[r²SCAN] Au9 Sr1 Zn2 [#141]: absorption cross section per unit volume of a small sphere in water from 400 to 700 nm = 32 μm²/μm³, absorption cross section per unit volume of a small sphere in water from 700 to 1350 nm = 2.1 μm²/μm³
[r²SCAN] Cu1 Pd1 Pt2 [#74]: absorption cross section per unit volume of a small sphere in water from 400 to 700 nm = 15 μm²/μm³, absorption cross section per unit volume of a small sphere in water from 700 to 1350 nm = 2.5 μm²/μm³
[r²SCAN] Ag2 Bi1 Ga2 [#127]: absorption cross section per unit volume of a small sphere in water from 400 to 700 nm = 8.0 μm²/μm³, absorption cross section per unit volume of a small sphere in water from 700 to 1350 nm = 1.9 μm²/μm³
[r²SCAN] C2 Si1 Ti4 [#63]: absorption cross section per unit volume of a small sphere in water from 400 to 700 nm = 12 μm²/μm³, absorption cross section per unit volume of a small sphere in water from 700 to 1350 nm = 6.4 μm²/μm³
[r²SCAN] Ir5 Sc2 Si2 Zn1 [#127]: absorption cross section per unit volume of a small sphere in water from 400 to 700 nm = 15 μm²/μm³, absorption cross section per unit volume of a small sphere in water from 700 to 1350 nm = 3.7 μm²/μm³
[r²SCAN] C2 Pd1 Ti4 [#63]: absorption cross section per unit volume of a small sphere in water from 400 to 700 nm = 14 μm²/μm³, absorption cross section per unit volume of a small sphere in water from 700 to 1350 nm = 6.2 μm²/μm³
[r²SCAN] YRuGe2 [Immm]: absorption cross section per unit volume of a small sphere in water from 400 to 700 nm = 15 μm²/μm³, absorption cross section per unit volume of a small sphere in water from 700 to 1350 nm = 7.1 μm²/μm³
[r²SCAN] ZrSi2 [Fddd]: absorption cross section per unit volume of a small sphere in water from 400 to 700 nm = 11 μm²/μm³, absorption cross section per unit volume of a small sphere in water from 700 to 1350 nm = 5.3 μm²/μm³
[r²SCAN] Si6 Tc7 U4 [#229]: absorption cross section per unit volume of a small sphere in water from 400 to 700 nm = 9.3 μm²/μm³, absorption cross section per unit volume of a small sphere in water from 700 to 1350 nm = 2.9 μm²/μm³
[r²SCAN] Mg2 Rh3 W1 [#123]: absorption cross section per unit volume of a small sphere in water from 400 to 700 nm = 16 μm²/μm³, absorption cross section per unit volume of a small sphere in water from 700 to 1350 nm = 4.4 μm²/μm³
[r²SCAN] Cu3 La2 Pt1 [#69]: absorption cross section per unit volume of a small sphere in water from 400 to 700 nm = 20 μm²/μm³, absorption cross section per unit volume of a small sphere in water from 700 to 1350 nm = 5.4 μm²/μm³
[r²SCAN] BaZn2GaAl [I-4m2]: absorption cross section per unit volume of a small sphere in water from 400 to 700 nm = 15 μm²/μm³, absorption cross section per unit volume of a small sphere in water from 700 to 1350 nm = 6.0 μm²/μm³
[r²SCAN] Rh9 Sb3 Si2 Y3 [#189]: absorption cross section per unit volume of a small sphere in water from 400 to 700 nm = 16 μm²/μm³, absorption cross section per unit volume of a small sphere in water from 700 to 1350 nm = 5.2 μm²/μm³
[r²SCAN] Ba1 Pd1 Zn1 [#194]: absorption cross section per unit volume of a small sphere in water from 400 to 700 nm = 26 μm²/μm³, absorption cross section per unit volume of a small sphere in water from 700 to 1350 nm = 7.6 μm²/μm³
[r²SCAN] Ag1 Ca1 S4 Sn2 [#10]: absorption cross section per unit volume of a small sphere in water from 400 to 700 nm = 7.7 μm²/μm³, absorption cross section per unit volume of a small sphere in water from 700 to 1350 nm = 6.7 μm²/μm³
[r²SCAN] N3 Ti2 Zr2 [#12]: absorption cross section per unit volume of a small sphere in water from 400 to 700 nm = 16 μm²/μm³, absorption cross section per unit volume of a small sphere in water from 700 to 1350 nm = 6.3 μm²/μm³
[r²SCAN] In1 Nb2 Ta1 [#123]: absorption cross section per unit volume of a small sphere in water from 400 to 700 nm = 12 μm²/μm³, absorption cross section per unit volume of a small sphere in water from 700 to 1350 nm = 3.7 μm²/μm³
[r²SCAN] MgZn3 [P63/mmc]: absorption cross section per unit volume of a small sphere in water from 400 to 700 nm = 5.0 μm²/μm³, absorption cross section per unit volume of a small sphere in water from 700 to 1350 nm = 1.5 μm²/μm³
[r²SCAN] Ca1 Sr1 Zn4 [#216]: absorption cross section per unit volume of a small sphere in water from 400 to 700 nm = 28 μm²/μm³, absorption cross section per unit volume of a small sphere in water from 700 to 1350 nm = 2.7 μm²/μm³
[r²SCAN] Co12 Mg2 P7 [#174]: absorption cross section per unit volume of a small sphere in water from 400 to 700 nm = 15 μm²/μm³, absorption cross section per unit volume of a small sphere in water from 700 to 1350 nm = 4.1 μm²/μm³
[r²SCAN] Ge1 Mg2 Zn3 [#166]: absorption cross section per unit volume of a small sphere in water from 400 to 700 nm = 8.8 μm²/μm³, absorption cross section per unit volume of a small sphere in water from 700 to 1350 nm = 2.5 μm²/μm³
[r²SCAN] Ag8 Ba3 Zn3 [#71]: absorption cross section per unit volume of a small sphere in water from 400 to 700 nm = 26 μm²/μm³, absorption cross section per unit volume of a small sphere in water from 700 to 1350 nm = 4.8 μm²/μm³
[r²SCAN] Ir3 Y2 Zr1 [#194]: absorption cross section per unit volume of a small sphere in water from 400 to 700 nm = 13 μm²/μm³, absorption cross section per unit volume of a small sphere in water from 700 to 1350 nm = 4.5 μm²/μm³
[r²SCAN] Fe2Co [Cmcm]: absorption cross section per unit volume of a small sphere in water from 400 to 700 nm = 14 μm²/μm³, absorption cross section per unit volume of a small sphere in water from 700 to 1350 nm = 5.9 μm²/μm³